First-principles data

Calculations on TaZrC$_2$ (Pmmn) with DFT (r2SCAN) yield an atomic volume of 12.0 Å3/atom.